First-principles data

## tetragonal WRu<sub>5</sub>Si<sub>4</sub> [P4/mmm, #123]
MS-B86bl results
enthalpy of formation: -0.57 eV per atom

## triclinic C<sub>22</sub>H<sub>18</sub>O<sub>2</sub> [P-1, #2], pressure: 3 GPa
DFT-LDA results
remark: doubtful
directionally averaged hole effective mass (harmonic mean): 3.127 mₑ

## monoclinic Ag<sub>7</sub>Pt [C2/m, #12]
SevenNet-0 (machine-learned potential) results
minimum optical phonon frequency ω<sub>min</sub> at the Γ point (imaginary modes negative): 43.95 cm^-1

## cubic KB<sub>6</sub> [Pm-3m, #221]
HSE results
calculated band gap E<sub>g</sub>: 0.00 eV